hydroxylated anatase TiO₂(001) at 4.7 terminal OH per 100 Å² after adsorbing 3.1 HCl per 100 Å² (1.28 nm² slab cell) was studied in r2SCAN+rVV10 (remark: from a provisional projection), where its mean Cl-Ti ICOHP (added Cl bonded to 1 Ti) equals -2.95 eV and its mean Cl-Ti bond order ICOBI (added Cl bonded to 1 Ti) equals 0.56.
Within r2SCAN+rVV10, TiN(111), with a full layer of O in the places of the next N, after adsorbing 6.5 Cl per nm² (0.93 nm² slab cell) (remark: a rebuilt layer, which a real surface needn't reach; from a provisional projection) is found to have a mean Cl-Ti ICOHP (added Cl bonded to 1 Ti) of -5.00 eV and a mean Cl-Ti bond order ICOBI (added Cl bonded to 1 Ti) of 1.08.